compound & symmetry & functional & net magnetization [Bohr magnetons per atom] \\
\hline
ScFeO3 (scandium iron oxide) & Pnma & GAM & 0.99 \\